Simulation summary

bare Cu(111) surface, In atom (in CH3In; bonded to C, and to 3 Cu of the surface) of reacted InMe3 (split into CH3In (on Cu) and 2 × CH3 (on Cu)), coverage 1.14 per nm² by PBEsol ΔSCF on r2SCAN+rVV10 geometries (remark: its lab check passed, but had no case like this; its calibration, in a metal, may not carry over; other products may be lower) → core-level In 3d5/2 binding energy (from the Fermi level, calibrated to one measured line) 444.13 eV
P2O5-SiO2 glass with an atomic ratio Si:P of 8:1 (model composition Si32P4O74), one H2O molecule, at one cell's bottleneck, in a ring of 8 Si and 8 O atoms, centred 1.46 Å from the nearest atom of the undisturbed glass, closest contact H to O 1.56 Å by r2SCAN on r2SCAN+rVV10 geometries (remark: not checked against measurements; the glass is a bond-switching model; a lower path may be missing) → barrier to permeation (highest point of the easiest path through the glass, relative to the free gas) 0.36 eV, barrier to diffusion (highest point of the easiest path through the glass, relative to the lowest site) 0.79 eV
tetragonal-phase HfO2 with space group P42/nmc, clamped to the polar phase's (001) plane at +1% biaxial strain, in its own lowest orientation by PBEsol (remark: not checked against measurements) → calculated band gap 4.59 eV
reaction RhO(EtCp)* → RhO* + (EtCp)* on Rh(211) by harmonic transition-state theory on optB88-vdW//rev-vdW-DF2 (remark: the same calculation in rev-vdW-DF2 missed its lab check on barriers; the saddle has no imaginary mode on a rigid slab; the barrier may be far too high, as the path may not begin at the reactant's lowest pose) → log10 of the backward rate constant in s⁻¹ (300 °C, per site at unit coverages) 9.5
Ti on W's site beside O on Se's site in free-standing monolayer 2H-WSe2 by r2SCAN+rVV10 (remark: such values missed their lab check) → transition level above valence band (0/-1) 0.59 eV, transition level below conduction band (0/-1) 1.11 eV, transition level relative to the vacuum level (0/-1) -4.75 eV, transition level above valence band (-1/-2) 1.60 eV, transition level below conduction band (-1/-2) 0.11 eV, transition level relative to the vacuum level (-1/-2) -3.75 eV
aqueous conversion of [Co(SO4)(OH)(H2O)4]⁻ (octahedral, quartet, ligand bound by 1 sulfuryl O) to [Co(SO4)(OH)(H2O)3]⁻ (trigonal bipyramidal, quartet, ligand bound by 1 sulfuryl O), balanced by liquid water; ligand, in any protonation state: sulfate by ωB97M-V/SMD//B3LYP-D4 with no outer waters (remark: not checked against measurements) → standard Gibbs energy change at 25 °C 3.1 kJ/mol
ZB AlN containing 4.17% calcium and 4.17% titanium (cation basis), stress-free, one quasi-random Al44Ca2Ti2N48 cell by r2SCAN+rVV10 → effective coordination number of Al 4.0, mean bond length of Al 1.896 Å, effective coordination number of Ti 4.0, mean bond length of Ti 1.919 Å, effective coordination number of Ca 4.0, mean bond length of Ca 2.207 Å
an O vacancy near the interface of orthorhombic Hf0.5Zr0.5O2(100) on amorphous SiO2, 2.1 Å into the amorphous SiO2 from interface 2, at a site bonded to 2 Si by HSE06 (remark: one site in one model; not converged with the cell's size; this method missed its lab check; includes rebonding) → mass-weighted displacement ΔQ between the charge states (+2/0) 20.1 amu^½ Å
a-Al2O3 with a surface OH coverage of 7.2 per nm², reaction [CHO2]* + MoCl5 → Cl* + [CHO2]MoCl4* at a full inhibitor layer of HCOOH (bound by HCOOH + OH* → CHO2* + H2O; 4.5 per nm²), 1.11 nm² cell, gas at 10 Pa by transition-state theory on r2SCAN+rVV10 (remark: not checked against measurements; an unconfirmed saddle; in the adsorbed product the ligand only bridges to the surface; one patch of a glass that a learned potential made; the product can fall back, so it assumes a further step that takes 1 s; the slab has a lower form; with estimated vibrations) → log10 of the net rate per site in s⁻¹, ignoring competing reactions (250 °C) -9.7, log10 of the net rate per site in s⁻¹, ignoring competing reactions (400 °C) -10.8, log10 of the net rate per site in s⁻¹, ignoring competing reactions (550 °C) -11.4
non-polar orthorhombic (Pbcn) HfO2 with Mg on 3.12% of the cation sites and compensating vacancies on 1.56% of the O sites, stress-free, one quasi-random Hf31MgO63 cell by r2SCAN (remark: not checked against measurements) → energy relative to the polar Pca21 phase 35.4 meV per formula unit
monoclinic Hf0.5Zr0.5O2 (P21/c) with uncompensated O vacancies on 3.12% of O sites, stress-free, one quasi-random Hf16Zr16O62 cell by PBEsol (remark: not checked against measurements) → calculated band gap (counting any defect levels) 0.83 eV
w-Al0.75Sc0.25N:B with B at 8.33% of cation sites, (0001) film at +1% biaxial strain, one quasi-random Al32Sc12B4N48 cell by r2SCAN+rVV10 (remark: not checked against measurements) → longitudinal sound speed along c at open circuit 9.19 km/s
a-Si3N4 slab terminated by NH2 (4.3 nm⁻²) and NH (4.3 nm⁻²), (ethylcyclopentadienyl)(pyrrolyl)ruthenium adsorbed on a full inhibitor layer of acetylacetone (enol) (bound by Hacac + NH2* → C5H7O2* + NH3; 3.4 per nm²), 1.16 nm² cell by r2SCAN+rVV10 (remark: one patch of a glass that a learned potential made; the slab has a lower form) → shortest distance from the molecule's Ru to an inhibitor's H 3.09 Å, height of the precursor's Ru above the undisturbed layer's top heavy atom 2.3 Å, net Bader charge of the adsorbed molecule 0.02 e
amorphous Ga-Zn mixed oxide with a molar Ga-to-Zn ratio of 1:5, Ga atom (bonded to 4 O; 3.00 Å from the defect) at interstitial H (charge +1; as a hydroxyl; nearest metals Zn at 2.4 Å, Zn at 2.6 Å, Zn at 2.6 Å, Zn at 3.0 Å and Ga at 3.0 Å) by r2SCAN (remark: not checked against measurements; a learned potential made the glass; without the cell's charged background, about 0.2 eV higher per unit of positive charge; with the core hole its sign may differ) → initial-state Ga 1s binding-energy shift (relative to its element's mean in the defect-free film) 0.35 eV, initial-state Ga 1s binding-energy shift (relative to the same atom without the defect) 0.10 eV
the gas-phase reaction MoO2Br2 + C6H5OH → MoO2(OC6H5)Br + HBr, second reactant: a molecular model of a phenolic hydroxyl; surface modeled: an oxidised carbon mask, or a resist by PBE0-D3(BJ)//ωB97X-D3(BJ) (remark: not checked against measurements) → activation enthalpy at 298 K (from separated reactants, singlet path) 42.9 kJ/mol
freestanding 1T-SnSe2 monolayer with one Au adatom by HSE06 → most stable charge with Fermi level in mid gap 1 e, highest stable charge 1 e, lowest stable charge 0.00 e